Computed values

1. Ge (Fd-3m, cubic), ordered alloy with silicon at a site fraction x = 1/32 on the germanium sublattice, neutral Ge31Si cell of symmetry I-43m, in tension along [111], other stresses relaxed: r²SCAN lateral strain normal to both the tensile axis and [1-10] at 1% elongation -0.1 %, lateral strain normal to both the tensile axis and [1-10] at 2.5% elongation -0.4 %, lateral strain normal to both the tensile axis and [1-10] at 5% elongation -0.6 %, lateral strain normal to both the tensile axis and [1-10] at 7.5% elongation -0.8 %, lateral strain normal to both the tensile axis and [1-10] at 10% elongation -1.0 %, lateral strain normal to both the tensile axis and [1-10] at 12.5% elongation -1.1 %
2. WBr(ads) on Si-terminated t-WSi2(112) with preadsorbed Si (14.5 nm⁻²), 1.24 nm² cell: rev-vdW-DF2 (remark: the surface itself rearranges; the layer rearranges into a lower form than its reference; the search may have missed a lower arrangement of the layer) net Bader charge of the adsorbate -0.03 e, ΔΦ_ads 0.16 eV, ω_max of the adsorbate (harmonic) 227 cm-1
3. the aqueous cleavage of the Si-N bond of Si(OH)3-NHSi(OH)3 (a cluster model of silicon nitride) by HO2⁻ (keeping its O-O bond), 3 further explicit waters, etchant at 1 mol/L, associative path: PBE0-D3(BJ)/SMD//B3LYP-D4 (remark: this method missed its lab check) ΔG of the reactant complex vs. separated reactants (25 °C) -22.5 kJ/mol, ΔG‡(TS1) vs. separated reactants (Si–O formation, 25 °C) 22.0 kJ/mol, Gibbs energy change from the separated reactants to the first intermediate (adduct) at 25 °C 5.0 kJ/mol, ΔG of TS2 vs. separated reactants (H transfer, 25 °C) 25.2 kJ/mol, G_rel of intermediate 2 (adduct, 25 °C, reference: reactants at infinite separation) -1.0 kJ/mol, Gibbs free energy of TS3 (Si-N bond cleavage) relative to the separated reactants at 25 °C 8.1 kJ/mol
4. amorphous In-Ga-Zn oxide (In:Ga:Zn = 1:3:2), O atom (bonded to 2 Ga and 1 Zn; 3.56 Å from the defect) at an O vacancy holding one H (charge +1; as H on metal; the missing O was bonded to 1 Ga and 3 Zn; nearest metals Zn at 1.9 Å, Zn at 1.9 Å, Ga at 2.4 Å, Zn at 3.0 Å and Ga at 3.4 Å): r²SCAN (remark: not checked against measurements; a learned potential made the glass; without the cell's charged background, about 0.2 eV higher per unit of positive charge; with the core hole its sign may differ) initial-state O 1s core-level binding energy shift relative to the O average in the defect-free film 0.30 eV, O 1s binding energy shift without final-state effects, relative to the same atom in the absence of the defect 0.09 eV
5. freestanding ZrO2 membrane with (001) faces and 6 cation layers, derived from the monoclinic P21/c polymorph, 2×1 cell, bare, doped with 1 Ta for Zr and 1 N for O per 54 Å² cell, dopants in the outermost cation layer: one-shot HSE06 on r2SCAN+rVV10 orbitals and geometries (remark: not checked against measurements; the k-mesh can miss a band edge) dopant-side surface ionization potential 8.13 eV, ionization energy (IE) on the side opposite the dopants 8.39 eV, dopant-side electron affinity 3.17 eV, far-side electron affinity 3.43 eV, calculated bandgap (counting any surface states) 4.96 eV
6. diamond (C), Be_C–V_C, charge -3, spin 1/2, about Cs symmetry, nucleus: C with 3 C at 1.49 to 1.52 Å, 2.68 Å from the atom with the most spin: HSE06 smallest-magnitude principal value of the ¹³C hyperfine tensor -8.70 MHz, middle principal component of the carbon-13 HFC tensor (ordered by magnitude) -9.31 MHz, ¹³C hyperfine principal value Azz (largest in magnitude) -10.3 MHz, core contribution to A_iso(¹³C) 0.14 MHz
7. the gas-phase dissociative ionization e⁻ + nacnac → CH3NC(CH3)CHCCH3 + NMe⁺ (rearranged) + 2 e⁻, parent molecule: the neutral radical of the N,N'-dimethyl-2,4-pentanediiminato ligand: CCSD(T)//ωB97X-D3(BJ) (remark: not checked against measurements) reaction threshold energy from thermochemistry at 0 K 11.70 eV
8. non-crystalline HfO2 carrying 6.7 fluorine atoms per nm² of surface, surface Hf atom (bonded to 3 O and 3 F, and to S of the adsorbate; 2.7 Å below the adsorbate-free surface's top heavy atom) beside intact adsorbed EtSH, coverage 0.84 per nm²: PBEsol ΔSCF on r2SCAN+rVV10 geometries (remark: its lab check passed, but had no case like this; one small patch, and a learned potential made the glass; the surface is metastable, as it has a lower form; its calibration, in a metal, may not carry over; less sure for a transition metal in a compound) Hf 4f7/2 core-level binding energy (CLBE, from the surface's pre-adsorption vacuum level, aligned to one measured peak) 22.13 eV
9. α-cristobalite SiO2(101) slab bearing 4.9 single silanols (≡Si-OH) per square nanometer of surface, band of the C-C stretch of CH3 bonded to C (one mode per cell) at the reacting site after the step O-SiMe3* + AlMe2(OiPr) → O-AlMe(OiPr)* + SiMe4 (earlier: SiMe3(NMe2) binds at O-H and loses NMe2 as HNMe2), 1.6 nm² cell: PBEsol (remark: the product may have lower forms) mean bond length ⟨r⟩ of the stretching bonds 1.517 Å
10. MgZnO2 (Pmc21) with Cl on 3.12% of the O sites (1.3×10²¹ cm⁻³), ordered alloy, periodic array of neutral dopants, site beside 2 Mg and 2 Zn, at the undoped r2SCAN lattice, site symmetry m, no spin-orbit coupling: TASK on r2SCAN geometries (remark: not checked against measurements; another form is close in energy, and other methods may prefer it) impurity scattering potential for electrons (rms matrix element times cell volume) at q = 0.74 Å⁻¹ and 1.26 eV from the conduction band edge 21 eV Å³
11. cleavage of the In–O bond by H3PO4 in water for the In(OH)2(H2O)-OIn(OH)2(H2O) cluster model of In2O3, 3 further explicit waters, etchant at 1 mol/L, a path on which the metal first binds the new group: r2SCAN-D4/SMD//B3LYP-D4 (remark: this method missed its lab check; includes the metal's uptake of water; the metal may hold too few waters; forms with a further bridge, which can be much lower, were left out) relative free energy of the product complex (PC) at 25 °C, with the sum of the isolated reactants set to zero -102.0 kJ/mol
12. a 3-layer stack of MoS2 in AbA BcB CaC stacking, sites lettered from the bottom, anions in capitals: rev-vdW-DF2 (remark: not checked against measurements; this method probably binds layers somewhat too strongly) interlayer binding energy per interface 22.62 meV/Å^2